Simulation summary

crystal & system & method & remark & result \\
\hline
rutile-type TiO$_2$ with 1 Y and 1 V substituted on the Ti sublattice per 16-formula-unit cell & lowest-energy configuration found, relaxed to zero stress, space group P1, parent rutile axes with a ≤ b & PBEsol on r²SCAN+rVV10 geometries & not checked against measurements; the rutile cell can't hold a distortion that may lower it & a-axis Born effective charge averaged over the Ti atoms 5.99 e; mean Born effective charge Z*$_{bb}$ of Ti 5.99 e; average Born effective charge of Ti along the c axis 7.38 e; a-axis Born effective charge averaged over the V atoms 6.28 e; mean Born effective charge Z*$_{bb}$ of V 6.19 e; average Born effective charge of V along the c axis 6.16 e \\
(001) TiO$_2$/SnO$_2$ SL (anatase) & I-4m2 phase, stress-free 5/1 cation-layer sequence, a ≤ b along the ideal anatase cell axes & PBEsol on r²SCAN+rVV10 geometries & not checked against measurements & a-axis Born effective charge averaged over the Ti atoms 6.51 e; mean Born effective charge Z*$_{bb}$ of Ti 6.51 e; average Born effective charge of Ti along the c axis 5.39 e; a-axis Born effective charge averaged over the Sn atoms 3.98 e; mean Born effective charge Z*$_{bb}$ of Sn 3.98 e; average Born effective charge of Sn along the c axis 5.40 e \\